First-principles data

AgY2Se (space group Cmcm), (110)-oriented surface, t_film = 3.9 Å by r2SCAN => DOS near EF (about ±0.2 eV) 1.071 states/eV per atom